Relaxed structures from a DFT study of Au on Si's site next to Sb on Si's site in Si (Fd-3m)

They can include metastable forms, forms that only their symmetry keeps from distorting, and reference structures, such as a clean host or a free molecule. Many lattices were held, and may come from another functional. Learned potentials proposed many of the starting structures, and made any amorphous part.

A supercell with the defect (1 Au, 1 Sb and 214 Si atoms, charge +1, net moment 3 μB), relaxed in HSE06:
216
Lattice="16.3327 0 0 0 0 16.3327 0 -16.3327 0" pbc="T T T"
Si 6.13 -15.65 0.683
Si 11.544 -15.649 0.693
Si 3.424 -12.909 0.686
Si 8.844 -12.928 0.682
Si 14.292 -12.901 0.697
Si 0.682 -10.204 0.681
Si 6.129 -10.203 0.684
Si 11.567 -10.204 0.682
Si 3.404 -7.488 0.681
Si 8.842 -7.489 0.684
Si 14.289 -7.49 0.684
Si 0.678 -4.776 0.679
Si 6.127 -4.764 0.681
Si 11.55 -4.782 0.686
Si 3.416 -2.039 0.678
Si 8.845 -2.041 0.68
Si 0.797 -15.541 0.795
Si 14.183 -2.154 0.793
Si 4.771 -14.288 2.043
Si 2.043 -11.563 2.043
Si 7.485 -11.567 2.045
Si 4.764 -8.846 2.044
Si 10.205 -8.846 2.045
Si 15.653 -8.846 2.044
Si 2.045 -6.129 2.045
Si 7.484 -6.125 2.044
Si 12.928 -6.13 2.044
Si 4.768 -3.406 2.045
Si 10.203 -3.403 2.042
Si 7.487 -0.68 2.043
Si 10.19 -14.286 2.06
Si 15.639 -14.258 2.077
Si 12.924 -11.55 2.061
Si 15.665 -3.442 2.081
Si 2.082 -0.696 2.082
Si 12.898 -0.666 2.074
Si 8.836 -15.653 3.414
Si 14.292 -15.653 3.416
Si 3.426 -15.643 3.426
Si 0.687 -12.91 3.423
Si 6.127 -12.926 3.407
Si 11.567 -12.929 3.406
Si 3.405 -10.205 3.406
Si 8.847 -10.208 3.405
Si 14.293 -10.196 3.414
Si 0.681 -7.488 3.405
Si 6.125 -7.486 3.404
Si 11.565 -7.487 3.406
Si 3.403 -4.764 3.402
Si 8.844 -4.765 3.404
Si 14.283 -4.787 3.426
Si 0.677 -2.04 3.415
Si 6.127 -2.042 3.403
Si 11.55 -2.047 3.421
Si 2.044 -14.288 4.771
Si 7.483 -14.288 4.769
Si 12.927 -14.288 4.769
Si 4.764 -11.567 4.765
Si 10.206 -11.568 4.767
Si 15.65 -11.558 4.777
Si 2.043 -8.846 4.765
Si 7.485 -8.847 4.765
Si 12.926 -8.843 4.77
Si 4.764 -6.126 4.764
Si 10.205 -6.125 4.765
Si 15.655 -6.137 4.776
Si 2.045 -3.407 4.767
Si 7.485 -3.405 4.764
Si 12.927 -3.405 4.77
Si 4.776 -0.685 4.776
Si 10.197 -0.679 4.774
Si 15.652 -0.68 4.776
Si 0.683 -15.65 6.129
Si 11.566 -15.652 6.127
Si 6.127 -15.648 6.129
Si 3.406 -12.926 6.128
Si 8.846 -12.928 6.126
Si 14.291 -12.928 6.127
Si 0.684 -10.203 6.13
Si 6.125 -10.207 6.126
Si 11.567 -10.208 6.127
Si 3.404 -7.486 6.125
Si 8.846 -7.487 6.126
Si 14.29 -7.49 6.13
Si 0.681 -4.766 6.126
Si 6.125 -4.766 6.125
Si 11.566 -4.767 6.126
Si 3.404 -2.042 6.126
Si 8.843 -2.045 6.128
Si 14.289 -2.045 6.128
Si 4.768 -14.287 7.484
Si 10.207 -14.289 7.485
Si 15.652 -14.289 7.486
Si 2.044 -11.567 7.487
Si 7.486 -11.568 7.487
Si 12.929 -11.567 7.486
Si 4.764 -8.847 7.486
Si 10.206 -8.848 7.487
Si 15.654 -8.846 7.485
Si 2.043 -6.127 7.485
Si 7.486 -6.126 7.486
Si 12.926 -6.131 7.482
Si 4.765 -3.405 7.485
Si 10.205 -3.406 7.485
Si 15.653 -3.405 7.485
Si 2.044 -0.68 7.486
Si 7.482 -0.683 7.481
Si 12.928 -0.681 7.485
Si 3.412 -15.653 8.837
Si 14.289 -15.651 8.841
Si 8.835 -15.648 8.835
Si 0.681 -12.929 8.845
Si 6.125 -12.928 8.846
Si 11.567 -12.928 8.845
Si 3.404 -10.209 8.847
Si 8.846 -10.208 8.847
Si 14.288 -10.2 8.839
Si 0.683 -7.492 8.842
Si 6.125 -7.487 8.846
Si 11.567 -7.488 8.846
Si 3.405 -4.767 8.844
Si 8.847 -4.766 8.847
Si 14.293 -4.776 8.835
Si 0.682 -2.043 8.843
Si 6.129 -2.045 8.842
Si 11.567 -2.043 8.842
Si 2.057 -14.287 10.192
Si 7.485 -14.289 10.206
Si 12.93 -14.292 10.201
Si 4.765 -11.568 10.207
Si 10.209 -11.569 10.209
Si 15.656 -11.553 10.192
Si 2.044 -8.848 10.206
Si 7.486 -8.848 10.207
Si 12.929 -8.847 10.206
Si 4.765 -6.126 10.206
Si 10.206 -6.128 10.206
Si 15.65 -6.138 10.196
Si 2.043 -3.403 10.202
Si 7.485 -3.406 10.205
Si 12.924 -3.422 10.189
Si 4.776 -0.678 10.196
Si 10.187 -0.687 10.187
Si 15.651 -0.679 10.198
Si 0.693 -15.653 11.545
Si 11.54 -15.644 11.54
Si 14.281 -12.906 11.545
Si 0.687 -4.785 11.548
Si 14.292 -2.058 11.54
Si 3.424 -2.048 11.548
Si 6.128 -15.652 11.566
Si 3.405 -12.929 11.568
Si 8.845 -12.928 11.567
Si 0.681 -10.207 11.568
Si 6.125 -10.208 11.567
Si 11.568 -10.206 11.567
Si 3.406 -7.489 11.565
Si 8.846 -7.487 11.567
Si 14.291 -7.489 11.567
Si 6.127 -4.768 11.566
Si 11.567 -4.767 11.568
Si 8.843 -2.044 11.567
Si 12.847 -0.754 12.841
Si 4.77 -14.287 12.926
Si 10.202 -14.291 12.931
Si 15.72 -14.213 12.852
Si 2.057 -11.554 12.925
Si 7.485 -11.567 12.928
Si 12.93 -11.562 12.931
Si 4.768 -8.845 12.926
Si 10.207 -8.846 12.928
Si 15.653 -8.847 12.928
Si 2.044 -6.132 12.927
Si 7.482 -6.13 12.926
Si 12.927 -6.13 12.926
Si 4.771 -3.405 12.927
Si 10.191 -3.421 12.925
Si 15.639 -3.439 12.897
Si 2.079 -0.667 12.896
Si 7.486 -0.681 12.927
Au 14.124 -15.498 14.137
Si 0.798 -2.157 14.18
Si 3.418 -15.653 14.292
Si 8.842 -15.651 14.29
Si 0.692 -12.906 14.292
Si 6.128 -12.928 14.291
Si 11.54 -12.901 14.283
Si 3.412 -10.198 14.292
Si 8.836 -10.196 14.287
Si 14.289 -10.203 14.29
Si 0.683 -7.491 14.289
Si 6.127 -7.489 14.288
Si 11.566 -7.488 14.291
Si 3.426 -4.787 14.282
Si 8.836 -4.774 14.292
Si 14.292 -4.778 14.292
Si 11.544 -2.054 14.288
Si 6.129 -2.044 14.289
Si 2.078 -14.258 15.638
Si 4.776 -11.557 15.649
Si 10.197 -6.135 15.65
Si 12.898 -3.436 15.638
Si 10.202 -0.677 15.65
Si 7.486 -14.289 15.652
Si 12.847 -14.202 15.725
Si 15.651 -11.559 15.651
Si 10.187 -11.548 15.659
Si 2.044 -8.847 15.652
Si 7.482 -8.843 15.655
Si 12.928 -8.846 15.653
Si 4.776 -6.136 15.656
Si 15.652 -6.136 15.652
Si 2.082 -3.443 15.667
Si 7.487 -3.405 15.652
Si 4.777 -0.68 15.651
Sb 15.669 -0.692 15.663
